Simulation summary

aluminum nitride AlN, osmium on the aluminum site, charge 0, spin 1/2, about Cs symmetry, nucleus: Al with 4 N at 1.88 to 1.90 Å, 3.15 Å from the atom with the most spin, mean of 2 alike by r2SCAN on HSE06 geometries => quadrupole coupling eQVzz/h of ²⁷Al -1.80 MHz, net spin on the atom (in its Voronoi cell) 0.008 electrons